First-principles data

At the BEEF-vdW level, cesium vanadium chloride (CsVCl6) [R-3] (remark: doubtful) shows a mean electron mass of 3.56 m_e.
At the TASK level, potassium thallium lithium iodide (KTlLi3I5) [Cm] shows a mean electron mass of 1.99 m_e.
At the MVS level, potassium lithium antimonide (KLi2Sb) [R3m] shows a mean electron mass of 0.31 m_e.
At the HSE06 level, Mg3NbSbO8 [R3m] shows a mean electron mass of 0.40 m_e.
At the r2SCAN+D4 level, KNa2H2F [Amm2] shows a mean electron mass of 0.74 m_e.
According to r²SCAN, K2TeO4 [I-42m] has a mean electron mass of 0.77 m_e.
According to AK13, Cd5S2Se2Te [R3m] has a mean electron mass of 0.23 m_e.
According to optB86b-vdW, barium tin sulfide (Ba2SnS3) [C2/c] has a mean electron mass of 0.71 m_e.
According to PBEsol, La2Ba2S3OCl2 [Pm] has a mean electron mass of 0.62 m_e.
According to rMS-RPBEl, LiCuGa2SeS3 [P1] has a mean electron mass of 0.23 m_e.
According to r²SCAN, ordered Sc0.5In0.5N [R3m] has a mean electron mass of 0.22 m_e.
At the mBEEF level, PbSbO2I [P21/m] shows a mean electron mass of 0.66 m_e.
According to r2SCAN+D4, Mg2InPN4 [Pmn21] has a mean electron mass of 0.30 m_e.
According to HSE06, SrMg5N2Sb2 [I4/mmm] has a mean electron mass of 0.13 m_e.
According to SOGGA, calcium zirconium titanium oxide (CaZrTi2O7) [C2] has a mean electron mass of 2.47 m_e.
At the HLE17 level, BaAsO3 [Fm-3m] shows a mean electron mass of 0.26 m_e.
At the HSE06 level, magnesium lead sulfide (MgPb2S3) [Immm] shows a mean electron mass of 0.26 m_e.
At the LAK level, sodium thallium indium bromide (Na2TlInBr4) [P2/m] (remark: doubtful) shows a mean electron mass of 0.59 m_e.
According to r²SCAN, SnPbSi2O8 [Cmmm] has a mean electron mass of 0.25 m_e.
At the r²SCAN level, silver zinc iodide (AgZn2I5) [P1] shows a mean electron mass of 0.34 m_e.
According to rev-vdW-DF2, ReSSe [F-43m] has a mean electron mass of 0.42 m_e.
At the HSE06 level, ordered ZnS0.5Se0.25Te0.25 [P3m1] shows a mean electron mass of 0.17 m_e.
At the PBEsol level, YGe2TaO8 [I-4] shows a mean electron mass of 1.18 m_e.
According to PBEsol, CsNO3 [R3m] has a mean electron mass of 2.53 m_e.
According to PBEsol, RbKAuSb [P21/m] has a mean electron mass of 0.32 m_e.
At the MN15-L level, RbLiSeO4 [F-43m] shows a mean electron mass of 0.94 m_e.
At the r2SCAN+D4 level, RbMg4Bi3 intermetallic [P4/mmm] shows a mean electron mass of 0.37 m_e.
According to HSE06, Sr2AgAuAsPO8 [Amm2] has a mean electron mass of 0.41 m_e.
According to PBEsol, Zr2N2O [I4/mmm] (remark: doubtful) has a mean electron mass of 0.32 m_e.
According to r²SCAN, Mg2CdZnTe4 [P-42m] has a mean electron mass of 0.16 m_e.
At the r2SCAN+rVV10 level, LiGeP [R3m] shows a mean electron mass of 0.31 m_e.
At the LDA level, ordered Ga0.25Al0.75Sb0.75As0.25 [Pm] shows a mean electron mass of 0.06 m_e.